transition-state theory on optB88-vdW//r2SCAN+rVV10 run on OH-terminated amorphous SiO2 (4.1 OH nm⁻²), reaction O-[C4H12NSi]* + MoOCl4 → O-MoCl4(O[C4H12NSi])* at a full inhibitor layer of bis(dimethylamino)dimethylsilane (bound by SiMe2(NMe2)2 + H* → SiC4H12N* + C2H7N; 2.1 per nm²), 1.45 nm² cell, gas at 10 Pa (remark: not checked against measurements; one patch of a glass that a learned potential made; the adsorbed precursor is ionized, so this holds only at about one per cell; the slab has a lower form; with estimated vibrations) finished: log10 of the forward rate constant from the adsorbed state (s⁻¹) at 400 °C = -4.3